Simulation summary

compound & system & functional & remark & result \\
\hline
reaction of the F⁻ anion with the silicon nitride model compound Si(NHSiH$_3$)$_2$(NH$_2$)-NHSiH$_3$ to break the Si–N bond under aqueous conditions & 3 additional explicit water molecules, 1 M etchant, associative mechanism & ωB97M-V/SMD//B3LYP-D4 & this method missed its lab check & Gibbs energy change ΔG for forming the prereaction complex from the separated reactants at 25 °C 20.1 kJ mol⁻¹; Gibbs free energy change at 25 °C from the separated reactants to transition state 1 (Si-F bond-forming step) 51.3 kJ mol⁻¹; Gibbs energy change from the separated reactants to the first intermediate (adduct) at 25 °C 40.3 kJ mol⁻¹; Gibbs free energy of the second transition state (H transfer) relative to the separated reactants at 25 °C 71.0 kJ mol⁻¹; relative free energy at 25 °C of the adduct formed as the second intermediate, with the sum of the isolated reactants set to zero 68.8 kJ mol⁻¹; Gibbs free energy of TS3 (Si-N bond cleavage) relative to the separated reactants at 25 °C 77.3 kJ mol⁻¹ \\
F⁻-induced Si–N bond scission in the SiCN model cluster Si(OH)$_3$-NHCH$_3$ in water & 3 additional explicit water molecules, 1 M etchant, associative mechanism & r2SCAN-D4/SMD//B3LYP-D4 & this method missed its lab check & Gibbs energy change ΔG for forming the prereaction complex from the separated reactants at 25 °C 10.9 kJ mol⁻¹; Gibbs free energy change at 25 °C from the separated reactants to transition state 1 (Si-F bond-forming step) 35.3 kJ mol⁻¹; Gibbs energy change from the separated reactants to the first intermediate (adduct) at 25 °C 30.6 kJ mol⁻¹; Gibbs free energy of the second transition state (H transfer) relative to the separated reactants at 25 °C 26.4 kJ mol⁻¹; relative free energy at 25 °C of the adduct formed as the second intermediate, with the sum of the isolated reactants set to zero 8.0 kJ mol⁻¹; Gibbs free energy of TS3 (H transfer) relative to the separated reactants at 25 °C 8.5 kJ mol⁻¹ \\
aqueous cleavage of the Si-O bond of Si(OSi(OH)3)(OH)2-OSi(OH)3 (a cluster model of SiO2) by HF & 3 additional explicit water molecules, 1 M etchant, associative mechanism & ωB97M-V/C-PCM//B3LYP-D4 & this method missed its lab check & Gibbs energy change ΔG for forming the prereaction complex from the separated reactants at 25 °C 7.5 kJ mol⁻¹; Gibbs free energy change at 25 °C from the separated reactants to transition state 1 (Si-F bond-forming step) 57.5 kJ mol⁻¹; Gibbs energy change from the separated reactants to the first intermediate (adduct) at 25 °C 37.3 kJ mol⁻¹; Gibbs free energy of the second transition state (H transfer) relative to the separated reactants at 25 °C 38.1 kJ mol⁻¹; relative free energy at 25 °C of the adduct formed as the second intermediate, with the sum of the isolated reactants set to zero 30.6 kJ mol⁻¹; Gibbs free energy of TS3 (Si-O bond cleavage) relative to the separated reactants at 25 °C 30.2 kJ mol⁻¹ \\
the aqueous cleavage of the Si-N bond of Si(NH2)(OH)2-N(SiH3)2 (a cluster model of silicon nitride) by acid hydrolysis with H3O⁺ & 3 further explicit waters, etchant at 1 mol/L, associative path & r2SCAN-D4/SMD//B3LYP-D4 & this method missed its lab check & Gibbs energy change ΔG for forming the prereaction complex from the separated reactants at 25 °C -12.0 kJ mol⁻¹; Gibbs free energy change at 25 °C from the separated reactants to transition state 1 (Si-O bond-forming step) 5.9 kJ mol⁻¹; Gibbs energy change from the separated reactants to the first intermediate (adduct) at 25 °C -3.7 kJ mol⁻¹; relative free energy at 25 °C of the adduct formed as the second intermediate, with the sum of the isolated reactants set to zero 1.7 kJ mol⁻¹; Gibbs free energy of TS3 (H transfer) relative to the separated reactants at 25 °C 16.5 kJ mol⁻¹; Gibbs energy ΔG at 25 °C of the third intermediate (an adduct) referenced to infinitely separated reactants -11.5 kJ mol⁻¹ \\
rupture of the Si–O bond in the Si(OH)$_2$-O moiety of the Si(OH)$_2$O(SiH$_2$O) ring (a cluster mimicking strained SiO$_2$) by H$_3$PO$_4$ in aqueous medium & 3 additional explicit water molecules, 1 M etchant, associative mechanism & ωB97M-V/C-PCM//B3LYP-D4 & this method missed its lab check & Gibbs energy change ΔG for forming the prereaction complex from the separated reactants at 25 °C 12.6 kJ mol⁻¹; Gibbs free energy change at 25 °C from the separated reactants to transition state 1 (Si-O bond-forming step) 16.6 kJ mol⁻¹; Gibbs energy change from the separated reactants to the first intermediate (adduct) at 25 °C -12.1 kJ mol⁻¹; relative free energy at 25 °C of the adduct formed as the second intermediate, with the sum of the isolated reactants set to zero 14.6 kJ mol⁻¹; Gibbs free energy at 25 °C of the 3rd activated complex (Si-O bond scission plus 2 hydrogen transfers) minus that of the isolated reactants 17.5 kJ mol⁻¹; relative Gibbs energy of the post-reaction complex (25 °C, separated reactants as zero) -89.3 kJ mol⁻¹ \\
the aqueous cleavage of the Si-N bond of Si(NH2)(OH)2-NHSiH3 (a cluster model of silicon nitride) by HF & 3 further explicit waters, etchant at 1 mol/L, associative path & PBE0-D3(BJ)/SMD//B3LYP-D4 & this method missed its lab check & Gibbs energy change ΔG for forming the prereaction complex from the separated reactants at 25 °C -7.7 kJ mol⁻¹; Gibbs free energy change at 25 °C from the separated reactants to transition state 1 (Si-F bond-forming step) 20.6 kJ mol⁻¹; Gibbs energy change from the separated reactants to the first intermediate (adduct) at 25 °C -42.0 kJ mol⁻¹; relative free energy at 25 °C of the adduct formed as the second intermediate, with the sum of the isolated reactants set to zero 10.2 kJ mol⁻¹; Gibbs energy ΔG at 25 °C of the third intermediate (an adduct) referenced to infinitely separated reactants -7.3 kJ mol⁻¹; Gibbs free energy of the fourth transition state (Si-N bond cleavage) relative to the separated reactants at 25 °C 1.9 kJ mol⁻¹ \\
reaction of H$_3$O⁺(aq) with the SiO$_2$ model cluster Si(OH)$_2$F-OSiH$_3$ that hydrolyzes the Si–O bond & 4 additional explicit water molecules, 1 M etchant, associative mechanism & PBE0-D3(BJ)/SMD//B3LYP-D4 & this method missed its lab check; probably too high, as the hydronium must stay beside the bond & Gibbs energy change ΔG for forming the prereaction complex from the separated reactants at 25 °C 12.3 kJ mol⁻¹; Gibbs free energy change at 25 °C from the separated reactants to transition state 1 (Si-O bond-forming step) 54.5 kJ mol⁻¹; Gibbs energy change from the separated reactants to the first intermediate (adduct) at 25 °C 45.1 kJ mol⁻¹; relative free energy at 25 °C of the adduct formed as the second intermediate, with the sum of the isolated reactants set to zero 63.6 kJ mol⁻¹; Gibbs free energy of TS3 (H transfer) relative to the separated reactants at 25 °C 68.7 kJ mol⁻¹; Gibbs energy ΔG at 25 °C of the third intermediate (an adduct) referenced to infinitely separated reactants 64.7 kJ mol⁻¹ \\
Ge–H oxidation reaction of Ge(GeH$_3$)$_2$F-H (a model cluster for germanium) with the HO$_2$⁻ ion in aqueous solution & 3 extra explicit H2O, [etchant] = 1 M, multistep oxidation pathway & LC-ωPBE-D3(BJ)/SMD//B3LYP-D4 & this method missed its lab check & Gibbs energy change ΔG for forming the prereaction complex from the separated reactants at 25 °C 11.0 kJ mol⁻¹; ΔG of the adduct intermediate with respect to the separate reactants at 25 °C -9.5 kJ mol⁻¹; Gibbs free energy change from the separate reactants to transition state 2 (O–H bond formation, Ge–H and O–O bond rupture, H transfer) at 25 °C 132.7 kJ mol⁻¹; relative Gibbs energy of the post-reaction complex (25 °C, separated reactants as zero) -381.4 kJ mol⁻¹ \\